Simulation summary

With rSCAN, we obtain for RbKCa2Sb2 (P4mm) (remark: doubtful) a hole effective mass m_h* harmonically averaged over directions of 2.414 m0.
With DFT-r2SCAN, we obtain for VSrO2 (C2/m, No. 12) a total magnetic moment per atom of 0.00 μB per atom.